Calculated properties

Formula  Space group  Theory  Result
SnGdO  C2/m  PBEsol  bulk modulus B0 76 GPa
InPdY  P-62m  PET-MAD-S 1.6 (machine-learned potential)  enthalpy of formation -0.92 eV atom⁻¹